{"compound": "chalcopyrite CdSiAs₂", "space_group": "I-42d, #122", "method": "DD-RSH-CAM with spin-orbit coupling", "theoretical energy band gap [eV]": 1.46, "expt.": "band gap 1.6 eV (chalcopyrite, 298 K)"}